Calculated properties

When the (100) surface of Mg<sub>2</sub>SnSiN<sub>4</sub> [I-4] (4.7 Å film) is calculated with MACE-MPA-0 (machine-learned potential), the specific surface energy is 1.6 J m⁻².
We ran DFT (PBE) on the (110) surface of TiCrH (titanium chromium hydride) [Amm2] (7.5 Å film) (remark: doubtful: it includes the strain energy of another functional's geometry) and found that its specific surface energy is 2.3 J m⁻².
We ran DFT-LDA on the (010) surface of monoclinic hafnium oxide (10.3 Å film) (remark: doubtful: it includes the strain energy of another functional's geometry) and found that its specific surface energy is 3.0 J m⁻².
We ran r2SCAN meta-GGA on the (0001) surface of intermetallic Ni<sub>2</sub>Ga<sub>3</sub> [P-3m1] (14.8 Å film) (remark: doubtful: it includes the strain energy of another functional's geometry) and found that its specific surface energy is 1.6 J m⁻².
When the (100) surface of Ga<sub>2</sub>AlPAs<sub>2</sub> [I-4m2] (5.9 Å film) is calculated with PW91 (remark: doubtful: it includes the strain energy of another functional's geometry), the specific surface energy is 0.7 J m⁻².
When the (10-10) surface of wurtzite boron nitride (11.0 Å film) is calculated with PET-OMAD-S (machine-learned potential), the specific surface energy is 2.3 J m⁻².
We ran PET-OMat-S (machine-learned potential) on the (10-11) surface of intermetallic RhCo [R-3m] (6.7 Å film) and found that its specific surface energy is 2.1 J m⁻².
We ran DFT (PBE) on the (100) surface of Cu<sub>2</sub>As (copper arsenide) [P4/nmm] (5.6 Å film) (remark: doubtful: it includes the strain energy of another functional's geometry) and found that its specific surface energy is 0.8 J m⁻².
We ran PW91 on the (100) surface of indium bismuthide [P4/nmm] (5.0 Å film) (remark: doubtful: it includes the strain energy of another functional's geometry) and found that its specific surface energy is 0.3 J m⁻².
When the (100) surface of orthorhombic MnCoSi (5.7 Å film) is calculated with DFT-LDA (remark: doubtful: it includes the strain energy of another functional's geometry), the specific surface energy is 2.9 J m⁻².
When the (110) surface of rock-salt tantalum carbide (12.6 Å film) is calculated with DFT (PBEsol), the specific surface energy is 3.6 J m⁻². In the lab, TaC (phase not stated) shows a mean surface energy of 1.29 J/m² (1373 K).
We ran PBEsol+D3 on the (11-20) surface of rhombohedral perovskite lanthanum gallate (5.5 Å film) (remark: doubtful: it includes the strain energy of another functional's geometry) and found that its specific surface energy is 1.4 J m⁻².